Simulation summary

According to HSE12, a (110) slab of mercury zinc sulfide (HgZn₂S₃) (Cmc2₁, No. 36) (7.6 Å film) has an ionization potential (IP) of 6.86 eV. At the optB88-vdW level, a (111) slab of L12 TaRh₃ (Pm3̄m, No. 221) (17.8 Å film) shows a WF of 5.28 eV. According to DFT (PBEsol), a thin film exposing the (100) face of lead cadmium telluride (Pb₄CdTe₅) (about 8 Å thick ({322} on the underlying cubic axes), with Se for the outermost Te) has an ionization potential (IP) of 4.61 eV. According to rMS-RPBEl, a (100) slab of Zr-Nb-Sn compound ZrNbSn (I4/mmm, No. 139) (8.0 Å film) has a DOS within ~0.2 eV of EF of 1.221 states/eV per atom. At the r2SCAN meta-GGA level, a Bi-for-Sb substitution (Bi_Sb) (4-fold site) in barium magnesium copper antimonide (Ba₃Mg₂Cu₂Sb₄) (P3̄m1, No. 164) (1 in 16) shows an a-axis lattice constant of 4.686 Å, a c lattice constant of 17.76 Å, a mean distance between the dopant and its 4 nearest neighbours of 2.912 Å and a relative change in mean atomic volume of 0.275 %. At the r2SCAN+rVV10 level, a (001) slab of iron aluminum germanide (FeAlGe) (P4/nmm, No. 129) (16.4 Å film) shows a WF of 4.11 eV. At the HSE06 hybrid DFT level, the (11-20) surface of Cs5AuAs2 (R-3m) (6.1 Å film) shows a theoretical direct gap Eg,dir of 0.325 eV. At the SOGGA level, a (112̄0) slab of YZnAsO (R3̄m, No. 166) (9.8 Å film) shows an electron affinity χ of 3.05 eV.